1. Y4SbSe3 [I4/mmm]: r2SCAN+rVV10 band centre from the Fermi level (filled shells, Se 4p) -5.15 eV
2. Ag2GaGeSe4 [I-4]: r2SCAN+rVV10 band centre from the Fermi level (filled shells, Ge 4s) -8.54 eV, electrons per atom (filled shells, Ge 4p) 2.0, electrons per atom (filled shells, Se 4p) 4.6, band centre from the Fermi level (filled shells, Se 4p) -3.93 eV
3. Ba2HfVS6 [Fm-3m]: DFT-r2SCAN band centre from the Fermi level (filled shells, S 3p) -2.55 eV
4. CsAmS2 [R-3m]: r2SCAN+rVV10 band centre from the Fermi level (filled shells, S 3p) -2.52 eV
5. SnNb2Te4 [P2_1/c]: r2SCAN+rVV10 band centre from the Fermi level (filled shells, Te 5s) -11.66 eV, electrons per atom (filled shells, Te 5p) 4.2, band centre from the Fermi level (filled shells, Te 5p) -3.32 eV
6. Y8Ge3Se4S [R-3m]: DFT-r2SCAN band centre from the Fermi level (filled shells, Se 4p) -4.64 eV, electrons per atom (filled shells, S 3p) 4.7, band centre from the Fermi level (filled shells, S 3p) -5.07 eV
7. EuCuAs [P63/mmc]: DFT-r2SCAN band centre from the Fermi level (filled shells, As 4s) -11.45 eV, electrons per atom (filled shells, As 4p) 4.0, band centre from the Fermi level (filled shells, As 4p) -3.31 eV
8. La2MnSb4 [P-4m2]: r2SCAN+rVV10 band centre from the Fermi level (filled shells, Sb 5s) -9.12 eV, electrons per atom (filled shells, Sb 5p) 3.6, band centre from the Fermi level (filled shells, Sb 5p) -2.36 eV
9. AmSeS [P21/c]: DFT-r2SCAN band centre from the Fermi level (filled shells, S 3p) -2.93 eV
10. Ba2SnGeSe5 [Cmc2_1]: r2SCAN+rVV10 band centre from the Fermi level (filled shells, Ge 4s) -9.38 eV, electrons per atom (filled shells, Ge 4p) 2.2, electrons per atom (filled shells, Se 4p) 4.8, band centre from the Fermi level (filled shells, Se 4p) -2.50 eV
11. TiSnSe4 [C2/m]: r2SCAN+rVV10 band centre from the Fermi level (filled shells, Se 4p) -2.36 eV
12. In2Ti3S6 [P-1]: DFT-r2SCAN band centre from the Fermi level (filled shells, S 3p) -3.83 eV